Calculated properties

the gas-phase dissociative electron attachment e⁻ + WSCl3 → WSCl2⁻ + Cl
functional: PBE0-D3(BJ)//ωB97X-D3(BJ)
remark: not checked against measurements; a ground state's spin is unsure
thermodynamic threshold (T = 0 K): 1.92 eV

gas-phase ion-pair formation e⁻ + Pt(CO)2(CNMe) → Pt(CO)(CNMe)⁻ + CO⁺ + e⁻, CNMe: methyl isocyanide
functional: ωB97M-V//ωB97X-D3(BJ)
remark: not checked against measurements
thermodynamic threshold (T = 0 K): 14.51 eV

Cl-loss channel forming WClBr⁻ in DEA to gaseous WCl₂Br
functional: r²SCAN-D4//ωB97X-D3(BJ)
remark: not checked against measurements; a ground state's spin is unsure
thermodynamic threshold (T = 0 K): 2.62 eV

dissociation of an isolated GeClBr₂ molecule into GeBr₂ and Cl⁻ upon capture of a free electron
functional: ωB97M-V//ωB97X-D3(BJ)
remark: not checked against measurements
thermodynamic threshold (T = 0 K): -1.58 eV

TaF₂⁺ + OH + 2e⁻ channel in electron ionization of gas-phase TaF₂(OH)
functional: r²SCAN-D4//ωB97X-D3(BJ)
remark: not checked against measurements
thermodynamic threshold (T = 0 K): 13.39 eV

gas-phase dissociative electron attachment e⁻ + SiH3(nPr) → SiH3 + nPr⁻
functional: PBE0-D3(BJ)//ωB97X-D3(BJ)
remark: not checked against measurements
thermodynamic threshold (T = 0 K): 3.63 eV

gas-phase electron-impact dissociative ionization Sn(CF₃) + e⁻ → Sn⁺ + CF₃ + 2e⁻
functional: PBE0-D3(BJ)//ωB97X-D3(BJ)
remark: not checked against measurements
thermodynamic threshold (T = 0 K): 9.34 eV

gas-phase electron-impact dissociative ionization Si₂H₅ + e⁻ → SiH₃⁺ + SiH₂ + 2e⁻
functional: PBE0-D3(BJ)//ωB97X-D3(BJ)
remark: not checked against measurements
thermodynamic threshold (T = 0 K): 10.83 eV

the gas-phase dissociative ionization e⁻ + InMe2(iBu) → InMe(iBu)⁺ + CH3 + 2 e⁻
functional: B2GP-PLYP-D3(BJ)//ωB97X-D3(BJ)
remark: not checked against measurements
thermodynamic threshold (T = 0 K): 8.14 eV

electron-induced heterolytic cleavage RuS₂ → RuS⁺ + S⁻ in the gas phase
functional: PBE0-D3(BJ)//ωB97X-D3(BJ)
remark: not checked against measurements; a ground state's spin is unsure
thermodynamic threshold (T = 0 K): 9.78 eV

the gas-phase ion-pair formation e⁻ + RuEt(CO)2 → RuEt(CO)⁻ + CO⁺ + e⁻
functional: r²SCAN-D4//ωB97X-D3(BJ)
remark: not checked against measurements; a ground state's spin is unsure
thermodynamic threshold (T = 0 K): 15.04 eV

gas-phase ion-pair formation e⁻ + Pd(allyl)H → Pd(allyl)⁺ + H⁻ + e⁻
functional: B2GP-PLYP-D3(BJ)//ωB97X-D3(BJ)
remark: not checked against measurements
thermodynamic threshold (T = 0 K): 8.46 eV

gas-phase dissociative electron attachment e⁻ + Ni(CO)3(NMe3) → Ni(CO)2(NMe3)⁻ + CO
functional: ωB97M-V//ωB97X-D3(BJ)
remark: not checked against measurements; the double hybrid and the other functionals disagree
thermodynamic threshold (T = 0 K): 1.16 eV

fragmentation of gaseous Ni(O₂CH)₂ into Ni(O₂CH) and O₂CH⁻ upon electron capture
functional: ωB97M-V//ωB97X-D3(BJ)
remark: not checked against measurements; a ground state's spin is unsure
thermodynamic threshold (T = 0 K): 0.69 eV

the gas-phase dissociative electron attachment e⁻ + SeOBr2 → SeOBr + Br⁻
functional: CCSD(T)//ωB97X-D3(BJ)
remark: not checked against measurements
thermodynamic threshold (T = 0 K): -1.60 eV

electron-induced heterolytic cleavage SiCl₃(OH) → SiCl₂(OH)⁺ + Cl⁻ in the gas phase
functional: PBE0-D3(BJ)//ωB97X-D3(BJ)
remark: not checked against measurements
thermodynamic threshold (T = 0 K): 8.76 eV

gas-phase dissociative ionization e⁻ + BEt2 → BEt + C2H5⁺ + 2 e⁻
functional: CCSD(T)//ωB97X-D3(BJ)
remark: not checked against measurements
thermodynamic threshold (T = 0 K): 11.05 eV

gas-phase dissociative ionization e⁻ + Ti(NMe2)2 → Ti(NMe2) + NMe2⁺ + 2 e⁻
functional: r²SCAN-D4//ωB97X-D3(BJ)
remark: not checked against measurements; a ground state's spin is unsure; the ion is taken intact, though it has a lower isomer
thermodynamic threshold (T = 0 K): 12.09 eV

H-loss channel forming HOCO₂⁻ in DEA to gaseous CO(OH)₂, parent molecule: carbonic acid
functional: B2GP-PLYP-D3(BJ)//ωB97X-D3(BJ)
remark: not checked against measurements
thermodynamic threshold (T = 0 K): 0.95 eV

gas-phase ion-pair formation e⁻ + HfCp2Cl2 → HfCp2Cl⁺ + Cl⁻ + e⁻
functional: r²SCAN-D4//ωB97X-D3(BJ)
remark: not checked against measurements
thermodynamic threshold (T = 0 K): 7.03 eV

gas-phase ion-pair formation e⁻ + Al(MeCp) → Al⁺ + MeCp⁻ + e⁻
functional: r²SCAN-D4//ωB97X-D3(BJ)
remark: not checked against measurements
thermodynamic threshold (T = 0 K): 8.45 eV

gas-phase dissociative ionization e⁻ + Al(vinyl)Cl → AlCl + C2H3⁺ + 2 e⁻
functional: CCSD(T)//ωB97X-D3(BJ)
remark: not checked against measurements
thermodynamic threshold (T = 0 K): 10.39 eV

the gas-phase dissociative ionization e⁻ + ZrH2F2 → ZrHF2 + H⁺ + 2 e⁻
functional: ωB97M-V//ωB97X-D3(BJ)
remark: not checked against measurements
thermodynamic threshold (T = 0 K): 16.60 eV

gas-phase ion-pair formation e⁻ + SnMe3(NHtBu) → SnMe3⁻ + NHtBu⁺ (rearranged) + e⁻
functional: ωB97M-V//ωB97X-D3(BJ)
remark: not checked against measurements
thermodynamic threshold (T = 0 K): 6.43 eV

gas-phase dissociative electron attachment e⁻ + Mo(CO)3(PMe3) → Mo(CO)3⁻ + PMe3
functional: ωB97M-V//ωB97X-D3(BJ)
remark: not checked against measurements
thermodynamic threshold (T = 0 K): 0.63 eV

gas-phase dissociative ionization e⁻ + 1-C4H8 → CH3CH2CHCH + H⁺ + 2 e⁻, parent molecule: 1-butene
functional: r²SCAN-D4//ωB97X-D3(BJ)
thermodynamic threshold (T = 0 K): 18.10 eV

dissociation of an isolated SiBr₄ molecule into SiBr₃ and Br⁻ upon capture of a free electron
functional: CCSD(T)//ωB97X-D3(BJ)
remark: not checked against measurements
thermodynamic threshold (T = 0 K): 0.48 eV

gas-phase electron-impact dissociative ionization Ga(NCO)₂ + e⁻ → NCO⁺ + Ga(NCO) + 2e⁻
functional: ωB97M-V//ωB97X-D3(BJ)
remark: not checked against measurements
thermodynamic threshold (T = 0 K): 13.61 eV

gas-phase ion-pair formation e⁻ + Ta(tBu)Cl4 → TaCl4⁻ + tBu⁺ + e⁻
functional: r²SCAN-D4//ωB97X-D3(BJ)
remark: not checked against measurements; a ground state's spin is unsure
thermodynamic threshold (T = 0 K): 6.81 eV

O-loss channel forming GeBr⁻ in DEA to gaseous GeOBr
functional: PBE0-D3(BJ)//ωB97X-D3(BJ)
remark: not checked against measurements
thermodynamic threshold (T = 0 K): 2.60 eV

electron-induced heterolytic cleavage AsO₂Cl → AsOCl⁺ + O⁻ in the gas phase
functional: CCSD(T)//ωB97X-D3(BJ)
remark: not checked against measurements
thermodynamic threshold (T = 0 K): 12.36 eV

gas-phase dissociative ionization e⁻ + NEtMe2 → NEtMe⁺ (rearranged) + CH3 + 2 e⁻, parent molecule: ethyldimethylamine
functional: r²SCAN-D4//ωB97X-D3(BJ)
thermodynamic threshold (T = 0 K): 8.21 eV